Calculated properties

crystal, space group, functional, result
PbMnCl6, R-3, r²SCAN+U, volume per atom 25 Å³ per atom
BeB2O4, I-42d, r2SCAN meta-GGA, bulk modulus 291 GPa
K2BaAg2(CN)4, I-4m2, r2SCAN meta-GGA, total magnetic moment per atom 0.0 μ_B/atom
LaCo3Ge2, P6/mmm, r2SCAN meta-GGA, ρ 8.40 g cm⁻³; decomposition energy ΔE_d (compound minus competing phases) 159 meV per atom; atomisation energy per atom 4.60 eV atom⁻¹; N(E_F) 0.35 per eV per atom
NaSn, I41/amd, r2SCAN meta-GGA, total magnetic moment per atom 0.0 μ_B/atom
BaFeSiO4, Pm, r²SCAN+U, volume per atom 15 Å³ per atom
rutile MnF2, -, r²SCAN+U+rVV10, energy of bipolar splitting 0.00 eV
NaCuAl2Te4, I-42m, HSEsol, volume per atom 30 Å³ per atom
Pb3S2Br2, R-3m, HSE06 hybrid DFT, calculated band gap E_g 1.6 eV
Fe6CoRh, I4/mmm, r2SCAN meta-GGA, volume per atom 12 Å³ per atom
CeOs2Ir2B4, P-4, GGA-PBE, calculated band gap E_g 0.0 eV
Li2FeVO4, Cm, r2SCAN meta-GGA, ρ 4.42 g cm⁻³; atomisation energy per atom 5.21 eV atom⁻¹
K4ZnAs2, R-3m, r2SCAN meta-GGA, formation energy per atom -0.6 eV atom⁻¹
YFeCo, P4/nmm, GGA-PBE, maximum atomic magnetic moment μ_max 2.30 Bohr magnetons; saturation magnetization 0.67 T; Fermi-level spin polarization magnitude 44 %; energetic preference for ferromagnetism over the lowest-lying alternative ordering 0.0 meV per magnetic atom
W2OsB, P212121, GGA-PBE, total magnetic moment per atom 0.0 μ_B/atom
PdBeSi, P-62m, r2SCAN meta-GGA, volume per atom 13 Å³ per atom
RbHg2F6, P4/mmm, r2SCAN meta-GGA, total magnetic moment per atom 0.0 μ_B/atom
RbNaBeF4, P3m1, r2SCAN meta-GGA, formation energy per atom -3.3 eV atom⁻¹
La2ReO5, I4/m, r2SCAN meta-GGA, volume per atom 15 Å³ per atom
MgRuGe, P4/nmm, r2SCAN meta-GGA, total magnetic moment per atom 0.0 μ_B/atom
Na2SrP4O12, I-4, HSE06 hybrid DFT, calculated band gap E_g 7.4 eV
SrAsBr, Pnma, GGA-PBE, formation energy per atom -1.4 eV atom⁻¹
RbAgO2, Pmmm, r2SCAN meta-GGA, total magnetic moment per atom 0.0 μ_B/atom
CoMnTi2O6, P1, r²SCAN+U, total magnetic moment per atom 0.2 μ_B/atom